DFT results

Crystal & Case & Method & Remark & Instantaneous restoring force experienced by Br at time 15.37 fs [eV/Å] & Instantaneous restoring force experienced by Br at time 32.37 fs [eV/Å] & Instantaneous restoring force experienced by Br at time 50.37 fs [eV/Å] & Instantaneous restoring force experienced by Br at time 71.37 fs [eV/Å] & Instantaneous restoring force experienced by Br at time 95.37 fs [eV/Å] & Instantaneous restoring force experienced by Br at time 122.37 fs [eV/Å] \\
\hline
rearranged form of bare monoclinic HfO2(001), then modified (O replaced by 2 Br: 2.8 per nm²) & recoil ejection of Br from the surface, kick along the outward normal to the Br atom, which has 1 Br-Hf bond to the surface and is outermost, 1.06 nm² cell at 0 K, one trajectory after a recoil of 5.589 eV & r²SCAN molecular dynamics & the fragment may still share charge with the slab where its flight was stopped & 2.33 & 2.01 & 1.61 & 1.22 & 0.92 & 0.48 \\